Computed values

S_Al at the (101)[010] symmetric tilt grain boundary in θ-CuAl<sub>2</sub>, solute replacing Al at 2.4 Å from the GB plane, coverage of 1 atom per 0.92 nm²; DFT (r2SCAN) (remark: not checked against measurements; a lower structure of the clean boundary exists; the solute relaxes over 1 Å off that site); segregation energy E<sub>seg</sub> (zero: solute substituting in bulk CuAl<sub>2</sub>, negative: bound): -0.17 eV